DFT results

[r²SCAN+rVV10//rev-vdW-DF2] H* on EtCp-precovered Rh(211) (1.7 EtCp/nm²), slab area 1.78 × 10⁻¹⁴ cm² per cell (remark: the same calculation in rev-vdW-DF2 missed its lab check on clean surfaces; the slab's lower magnetic state isn't used; the clean surface's cell may differ in width): change in adsorbate binding energy from the clean surface (positive = weakened, negative = strengthened) = 0.06 eV
[r²SCAN+rVV10//rev-vdW-DF2] NO adsorbed on the Ru(0001) surface with 1.9 preadsorbed Cp ligands per nm², slab area 1.59 × 10⁻¹⁴ cm² per cell (remark: the same calculation in rev-vdW-DF2 missed its lab check on clean surfaces; the clean surface's cell may differ in width): change in adsorbate binding energy from the clean surface (positive = weakened, negative = strengthened) = -0.14 eV
[r²SCAN+rVV10//rev-vdW-DF2] (CH3)2NNH2 adsorbed on the Mo(110) surface precovered with 2.9 × 10^14 (CH3)3CN/cm², slab area 1.75 × 10⁻¹⁴ cm² per cell (remark: the same calculation in rev-vdW-DF2 missed its lab check on clean surfaces; the clean surface's cell may differ in width): change in adsorbate binding energy from the clean surface (positive = weakened, negative = strengthened) = 1.34 eV
[RPBE//rev-vdW-DF2] HCOO adsorbed on the Ir(211) surface with 1.6 preadsorbed Cp ligands per nm², slab area 1.82 × 10⁻¹⁴ cm² per cell (remark: the same calculation in rev-vdW-DF2 missed its lab check on clean surfaces; the clean surface's cell may differ in width): change in adsorbate binding energy from the clean surface (positive = weakened, negative = strengthened) = 0.06 eV
[r²SCAN+rVV10//rev-vdW-DF2] SiH2Cl2/TaSi2(10-12) (Si termination, CH3O precoverage 7.9 nm⁻²), slab area 1.53 × 10⁻¹⁴ cm² per cell (remark: the same calculation in rev-vdW-DF2 missed its lab check on clean surfaces; the surface itself rearranges; the layer rearranges into a lower form than its reference; an adsorbed state may be short-lived; it may split as it lands; the layer has a lower arrangement that the search missed; the search may have missed a lower arrangement of the layer; may include a further rebuilding of the surface; it binds differently on the clean surface): change in adsorbate binding energy from the clean surface (positive = weakened, negative = strengthened) = 0.56 eV
[RPBE//rev-vdW-DF2] atomic Co adsorbed on Al/Co-terminated CoAl(110) precovered with 2.2 I per nm², 0.91 nm² cell (remark: the same calculation in rev-vdW-DF2 missed its lab check on clean surfaces; may include the slab's own magnetism; the program warned about an electronic state): change in adsorbate binding energy from the clean surface (positive = weakened, negative = strengthened) = 0.09 eV
[optB88-vdW//rev-vdW-DF2] SiHI2 adsorbed at 1.3 iPr-amd nm⁻² precoverage on the Si-terminated CoSi2(111) surface, 1.49 nm² cell, iPr-amd: N,N'-diisopropylacetamidinate (remark: the same calculation in rev-vdW-DF2 missed its lab check on clean surfaces; an adsorbed state may be short-lived; the clean surface's cell may differ in width): change in adsorbate binding energy from the clean surface (positive = weakened, negative = strengthened) = 0.12 eV
[rev-vdW-DF2] Ru(EtCp)2 adsorbed on Al-terminated RuAl(100) precovered with 6.2 CH3 per nm², slab area 1.61 × 10⁻¹⁴ cm² per cell (remark: this method missed its lab check on clean surfaces; it binds differently on the clean surface): change in adsorbate binding energy from the clean surface (positive = weakened, negative = strengthened) = -0.03 eV
[optB88-vdW//rev-vdW-DF2] Al(CH3)2Cl on iodine-covered, Al-terminated θ-CuAl2(001) (I coverage 6.8 nm⁻²), slab area 1.46 × 10⁻¹⁴ cm² per cell (remark: the same calculation in rev-vdW-DF2 missed its lab check on clean surfaces; it binds differently on the clean surface): change in adsorbate binding energy from the clean surface (positive = weakened, negative = strengthened) = 0.69 eV
[optB88-vdW//rev-vdW-DF2] SiH3SiH2 adsorbed on Ru/Si-terminated CsCl-type RuSi(110) precovered with 14.4 Si per nm², 0.97 nm² cell (remark: the same calculation in rev-vdW-DF2 missed its lab check on clean surfaces; the surface itself rearranges; a bond is so stretched that an adsorbate may be little more than its pieces; an adsorbed state may be short-lived; the clean surface was searched harder than the layer): change in adsorbate binding energy from the clean surface (positive = weakened, negative = strengthened) = 1.51 eV